DFT results

At the r²SCAN level, KCo2As2 (I4/mmm, #139) shows a net moment of 0.00 μB per atom.
According to r²SCAN, YOBr (P4/nmm, #129) has a hole mass in the heaviest direction of 2.29 mₑ, a holes' distance to the next band at their edge of 0.10 eV, an electrons' least distance to the next band, among the states near their edge of 0.43 eV, a holes' least distance to the next band, among the states near their edge of 0.04 eV, a mean mass of the heavier carrier in r2SCAN of 1.83 mₑ and a ratio of the heavier carrier's mean mass to the lighter one's in r2SCAN of 2.66.